First-principles data

| formula | system | theory | remark | ²⁷Al isotropic hyperfine coupling constant [MHz] | ²⁷Al anisotropic hyperfine constant b (A∥ = a + 2b) [MHz] |
|---|---|---|---|---|---|
| AlN | C$_{N}$-Zr$_{Al}$ pair, charge +1, spin 1/2, about C3v symmetry, nucleus: Al with 4 N at 1.88 to 1.96 Å, 7.04 Å from the atom with the most spin | HSE06 | the isotropic part lacks core polarization | 0.74 | 0.39 |